We ran hybrid DFT (HSE06) on CdAlB4 in Immm, orthorhombic (on the lattice of MgAlB4) and found that its density of states within about 0.2 eV of the Fermi level is 0.107 states/eV per atom. We ran DFT (r2SCAN) on Ti2Ge in P-62m, hexagonal and found that its density of states within about 0.2 eV of the Fermi level is 0.564 states/eV per atom. When Sc3Pt2Sn3 in P-62m, hexagonal is calculated with hybrid DFT (HSE06), the density of states within about 0.2 eV of the Fermi level is 0.345 states/eV per atom. When TiTaAgAl in Pmmm, orthorhombic is calculated with HISS, the density of states within about 0.2 eV of the Fermi level is 0.511 states/eV per atom and the mean Fermi velocity is 5.151 10⁵ m/s. We ran HISS on PtAl6Si2 in P-62m, hexagonal and found that its density of states within about 0.2 eV of the Fermi level is 0.211 states/eV per atom. When In2AsN in P4/mmm, tetragonal (at 2 GPa) is calculated with DFT (r2SCAN), the density of states within about 0.2 eV of the Fermi level is 0.411 states/eV per atom and the mean Fermi velocity is 5.152 10⁵ m/s. When Zr2S3Te in P3m1, trigonal is calculated with TM, the density of states within about 0.2 eV of the Fermi level is 0.243 states/eV per atom. We ran SCAN+rVV10 on CoSi2 in I4/mcm, tetragonal and found that its density of states within about 0.2 eV of the Fermi level is 0.312 states/eV per atom. We ran DFT (LDA) on Pb4GeSn3 in Cmm2, orthorhombic and found that its density of states within about 0.2 eV of the Fermi level is 0.135 states/eV per atom, its shear modulus (Hill average) is 19.85 GPa, its Young's modulus (Hill average) is 51.26 GPa, its Poisson's ratio (Hill average) is 0.291, its longitudinal speed of sound in a polycrystal is 2.944 km/s and its transverse speed of sound in a polycrystal is 1.597 km/s. We ran SOGGA on V2MoTe6 in C2/m, monoclinic (-1.5% uniaxial strain along [010]) (remark: doubtful) and found that its density of states within about 0.2 eV of the Fermi level is 0.462 states/eV per atom. When Sc3Co in P63/mmc (on the lattice of Sc3Sn) is calculated with MVS (remark: doubtful: the cells may be in different spin or electronic states, so their differences needn't come from the stated change), the density of states within about 0.2 eV of the Fermi level is 1.388 states/eV per atom. We ran TM on La2BiSb in P4/mmm and found that its density of states within about 0.2 eV of the Fermi level is 0.130 states/eV per atom. When Sr4ZnIn in P4/mmm, tetragonal (-1.2% uniaxial strain along [001]) is calculated with mBEEF, the density of states within about 0.2 eV of the Fermi level is 0.775 states/eV per atom. We ran DFT (r2SCAN) on Zr2MoAu in P4/mmm, tetragonal (+1.5% shear strain between [100] and [001]) and found that its density of states within about 0.2 eV of the Fermi level is 0.742 states/eV per atom, its mean Fermi velocity is 4.094 10⁵ m/s, its energy relative to the unstrained cell is 0.308 meV/atom and its shear stress is 0.399 GPa. When BaLa2Ga3 in P4/mmm, tetragonal is calculated with DFT (PBEsol), the density of states within about 0.2 eV of the Fermi level is 0.781 states/eV per atom, the shear modulus (Hill average) is 24.45 GPa, the Young's modulus (Hill average) is 62.12 GPa, the elastic constant C11 is 63.74 GPa, the elastic constant C12 is 33.25 GPa and the elastic constant C13 is 36.43 GPa. When D1a WNi4 is calculated with r²SCAN+rVV10, the density of states within about 0.2 eV of the Fermi level is 0.865 states/eV per atom. When Hf3S2SeTe3 in R3, rhombohedral is calculated with optB88-vdW, the density of states within about 0.2 eV of the Fermi level is 0.131 states/eV per atom. We ran LAK on WMo3 in Immm, orthorhombic and found that its density of states within about 0.2 eV of the Fermi level is 0.488 states/eV per atom and its mean Fermi velocity is 7.214 10⁵ m/s. When CuNi2InSb in P3m1, trigonal is calculated with DFT (LDA), the density of states within about 0.2 eV of the Fermi level is 0.346 states/eV per atom. When PdCo8 in I4/mmm (+2% biaxial strain in the (001) plane) is calculated with r²SCAN+rVV10, the density of states within about 0.2 eV of the Fermi level is 0.736 states/eV per atom, the spin polarisation near the Fermi level is -63.48 %, the largest spin moment on one atom is 1.990 μB, the energy relative to the unstrained cell is 5.439 meV/atom and the mean in-plane stress, positive in tension is 3.668 GPa. When TaNbMo in Imma, orthorhombic is calculated with HSEsol, the density of states within about 0.2 eV of the Fermi level is 0.349 states/eV per atom. When BeAg2GeTe4 in I-42m, tetragonal (on the lattice of BeAg2SnTe4) is calculated with DFT (r2SCAN), the density of states within about 0.2 eV of the Fermi level is 0.188 states/eV per atom. When NbWSiC3 in P3m1, trigonal is calculated with r²SCAN+SOC, the density of states within about 0.2 eV of the Fermi level is 0.402 states/eV per atom. When Mg4LaGa3 in P4/mmm, tetragonal is calculated with DFT (r2SCAN), the density of states within about 0.2 eV of the Fermi level is 0.351 states/eV per atom.